First-principles data

Formula	Symmetry	Case	Functional	Remark	Result	observed
Ag6AlBi	Pmm2	+1.5% uniaxial strain along [010], other dimensions held	r²SCAN	-	density of states within about 0.2 eV of the Fermi level 0.276 states/eV per atom	-
MnPd	R-3m	-	r²SCAN	not the ground state	density of states within about 0.2 eV of the Fermi level 0.620 states/eV per atom; mean Fermi velocity 5.696 10⁵ m/s; spin polarisation near the Fermi level -54.12 %; largest spin moment on one atom 4.048 μB	MnPd (CuAuI type, P4/mmm): ordered moment 4.4 μB (for Mn, 298 K, neutron diffraction)
HfZrSn2Se8	-	two-dimensional crystal, ε_biax = +1.5% in plane	LDA (VWN)	doubtful	density of states within about 0.2 eV of the Fermi level 0.203 states/eV per atom	-
IrCu3	Pmm2	-	PBEsol	doubtful	density of states within about 0.2 eV of the Fermi level 0.702 states/eV per atom	-
trigonal HfNb2N3	P-3m1	-	MS2	-	density of states within about 0.2 eV of the Fermi level 0.433 states/eV per atom	-
cubic Pt2AuSn	Fm-3m	using the Ni2AuSn cell parameters	PBEsol	-	density of states within about 0.2 eV of the Fermi level 0.357 states/eV per atom; mean Fermi velocity 10.29 10⁵ m/s	-
A15 V3Pb	-	-	LDA (VWN)	-	density of states within about 0.2 eV of the Fermi level 1.403 states/eV per atom	-
tetragonal NbWAl6	P4/mmm	at 4 gigapascals	r2SCAN+SOC	-	density of states within about 0.2 eV of the Fermi level 0.384 states/eV per atom	-